DFT results

Mg₃TiZr₂ (space group P4/mmm) / HSE12s / mean atomic volume 20.7 Å³/atom
Ge₂Mn₃Sn (space group P6/mmm) / SevenNet-0 (machine-learned potential) / mean atomic volume 16.4 Å³/atom